Simulation summary

crystal; theory; remark; E_segr vs the same defect in bulk MoSi2 (<0 = bound) [eV]
diffusion of the pair of substitutional B and a vacancy on Si sites along the (114)[1-10] symmetric tilt grain boundary in C11b MoSi2; RPBE; not checked against measurements; -3.17